Simulation summary

RhPd (P-3m1) / rSCAN / density of states within about 0.2 eV of the Fermi level: 1.886 states/eV per atom / mean Fermi velocity: 2.643 10⁵ m/s
intermetallic RuRhPtAl<sub>3</sub> (#38), +1.5% biaxial strain in the (001) plane / HSE12 / calculated band gap: 0.00 eV
silver gold tin antimonide (Ag<sub>2</sub>Au<sub>2</sub>SnSb) (#99) / GGA-PBEsol / density of states within about 0.2 eV of the Fermi level: 0.317 states/eV per atom / shear modulus (Hill average): 22.83 GPa / Young's modulus (Hill average): 63.74 GPa / elastic constant C11: 123.1 GPa / elastic constant C12: 89.87 GPa / elastic constant C13: 89.66 GPa
rubidium cesium scandium sulfide (RbCsSc<sub>2</sub>S<sub>4</sub>) (#187) / GGA-PBEsol / volume: 24.1 Å³ per atom
Bi<sub>2</sub>SbAsSe<sub>2</sub>Te<sub>4</sub> (#6) / PET-OMAD-S+D3(BJ) (machine-learned potential) / bulk modulus: 48 GPa
IrAsO<sub>4</sub> (#109) / vdW-DF-cx / energy of formation: -1.04 eV per atom
indium gallium aluminum arsenide (InGaAlAs<sub>3</sub>) (#156), +1.5% uniaxial strain along [0001] / GGA-PBEsol / energy relative to the unstrained cell: 1.937 meV/atom / uniaxial stress, positive in tension: 1.710 GPa
lithium indium sulfide (LiInS<sub>2</sub>) (#164) / SevenNet-0 (machine-learned potential) / bulk modulus: 41 GPa
intermetallic LaCaPtAl (#160) / GGA-PBEsol (remark: doubtful) / mean Fermi velocity: 2.061 10⁵ m/s
tetragonal LaNbO<sub>4</sub>, -0.8% biaxial strain in the (001) plane / GGA-PBEsol / lowest optical phonon at the zone centre (negative if imaginary): 71.78 cm⁻¹ / mean electronic relative permittivity: 4.780 / long-wavelength refractive index (mean over directions): 2.186 / birefringence (extraordinary less ordinary index): -0.043 [lab value: unstrained LaNbO4 (fergusonite, C2/c): refractive index = 2.094 (single crystal, middle principal value)]
intermetallic TaVPt<sub>6</sub> (#65), +0.8% biaxial strain in the (001) plane / r2SCAN meta-GGA / calculated band gap: 0.00 eV
Cu4Hg2SiGeS8 (Pm) / HSE06 hybrid DFT / calculated band gap: 1.46 eV
intermetallic TiIrBi (#216), at 2 GPa / GGA-PBEsol / volume: 19.9 Å³ per atom
Al<sub>2</sub>CO (#115), +1% biaxial strain in the (001) plane / r2SCAN meta-GGA (remark: without LO-TO splitting) / top optical phonon: 808 cm⁻¹
lithium nickel phosphide (LiNi<sub>2</sub>P<sub>2</sub>) (#139) / SG4 / density of states within about 0.2 eV of the Fermi level: 0.513 states/eV per atom
intermetallic Ta<sub>4</sub>W (#166) / DFT-LDA / volume: 16.8 Å³ per atom
intermetallic Zr<sub>2</sub>CuZn<sub>6</sub> (#191) / PET-OMAD-S (machine-learned potential) / energy of formation: -0.17 eV per atom
intermetallic TiRhCu (#15), +3% biaxial strain in the (010) plane / r2SCAN meta-GGA (remark: without LO-TO splitting) / top optical phonon: 264 cm⁻¹
Na<sub>2</sub>In<sub>2</sub>SeTe<sub>3</sub> (#5) / r2SCAN meta-GGA / energy of formation: -0.81 eV per atom
intermetallic RhPd<sub>5</sub> (#123), -2% biaxial strain in the (100) plane / r2SCAN meta-GGA / volume: 14.5 Å³ per atom
HfTeH<sub>2</sub> (#166) / r2SCAN+D3(BJ) / energy of formation: -0.63 eV per atom
intermetallic LaPd<sub>4</sub>Pt (#65) / GGA-PBEsol / energy of formation: -0.60 eV per atom
RbPtO<sub>6</sub>I (#149), +1.6% biaxial strain in the (11-20) plane / r2SCAN meta-GGA / lowest optical phonon at the zone centre (negative if imaginary): 61.24 cm⁻¹ / mean electronic relative permittivity: 3.676 / long-wavelength refractive index (mean over directions): 1.917
ScBiSb<sub>2</sub>Te<sub>6</sub> (#160) / rSCAN (remark: doubtful: it includes the strain energy of another functional's geometry) / energy of formation: -0.47 eV per atom
orthorhombic InVO<sub>4</sub> / r2SCAN meta-GGA / static permittivity: 8.9
cesium rubidium gold bromide (Cs<sub>3</sub>RbAuBr<sub>3</sub>) (#38) / HSE06 hybrid DFT (remark: doubtful: it includes the strain energy of another functional's geometry) / energy of mixing from Cs4AuBr3 and Rb4AuBr3 in the Cmmm structure: 3.328 meV/atom
SnSeTe (#186) / HSE06 hybrid DFT / calculated band gap: 0.00 eV
KSrSCl (#160) / GGA-PBEsol / energy of formation: -1.98 eV per atom
SnTe (R-3m), -0.75% biaxial strain in the (0001) plane / rVV10 / lowest optical phonon at the zone centre (negative if imaginary): 43.94 cm⁻¹
magnesium aluminum silicide (Mg<sub>2</sub>AlSi) (#38) / GGA-PBEsol / Poisson's ratio (Hill average): 0.320 / longitudinal speed of sound in a polycrystal: 6.355 km/s / transverse speed of sound in a polycrystal: 3.273 km/s / elastic Debye temperature: 403.6 K
Sc2ZrIn (P4/mmm), -2% biaxial strain in the (001) plane / GGA-PBEsol (remark: doubtful) / energy relative to the unstrained cell: 3.954 meV/atom
calcium rhodium nickel germanide (Ca<sub>2</sub>RhNiGe<sub>2</sub>) (#115) / GGA-PBEsol / resistivity times mean free path, ρλ (in the basal plane): 11.37 10⁻¹⁶ Ω m² / resistivity times mean free path, ρλ (along c): 18.68 10⁻¹⁶ Ω m² / Poisson's ratio (Hill average): 0.345 / longitudinal speed of sound in a polycrystal: 4.046 km/s